DFT results

1. InAuZrTe3 [P21/m]: PBEsol lowest optical phonon at the zone centre (negative if imaginary) 31.82 cm⁻¹
2. Zr3InC [C2/m]: PBEsol lowest optical phonon at the zone centre (negative if imaginary) 92.25 cm⁻¹